Task: estimate the r2SCAN+rVV10 result for one C atom on free-standing monolayer h-BN with a four-atom hole (one N and its three neighbours) whose 6 rim atoms each carry one H (at a site where it displaces an atom of the sheet) (remark: bonds of the sheet break open).
Answer: out-of-plane distance from the sheet's midplane 1.10 Å, in-plane offset d_∥ relative to the defect center 2.86 Å, minimum interatomic distance d_min between guest carbon and the sheet's hydrogen 1.11 Å, minimum interatomic distance d_min between guest carbon and the sheet's nitrogen 1.27 Å and minimum interatomic distance d_min between guest carbon and the sheet's boron 1.58 Å

Task: estimate the r2SCAN+rVV10 result for lone Pt adatom on a suspended 1H-MoS2 sheet, one layer thick, strained 4% in biaxial tension, with two nearest S vacancies on opposite surfaces (at the site where it adsorbs) (remark: this method missed its lab check).
Answer: out-of-plane distance from the centre plane of the sheet 1.79 Å

Q: What does r2SCAN+rVV10 give for one B atom on a free-standing h-BN monolayer with a single-hexagon pore (six atoms removed), each of the 6 pore-edge atoms saturated by one H (at the maximum of the minimum-energy path through the sheet) (remark: bonds of the sheet break open; changing places with one of the sheet's atoms may be far easier)?
A: The out-of-plane distance from the sheet's midplane is 1.08 Å, the net Bader charge of boron is 0.79 e, the μ_B (PAW sphere) is 0.18 μB, the minimum interatomic distance d_min between guest boron and the sheet's hydrogen is 1.26 Å, the minimum interatomic distance d_min between guest boron and the sheet's nitrogen is 1.53 Å and the shortest distance from the guest B to the sheet's B is 1.68 Å.

Task: estimate the r2SCAN+rVV10 result for one sulfur atom on suspended defect-free monolayer 1H-MoS2 (at the point of landing).
Answer: out-of-plane distance from the sheet's midplane 3.44 Å, net Bader charge of sulfur -0.11 e, μ_S (PAW sphere) 0.00 μB, shortest distance from the guest S to the sheet's S 1.92 Å, maximal single-atom displacement in the host sheet 0.05 Å and total magnetization 0.00 μB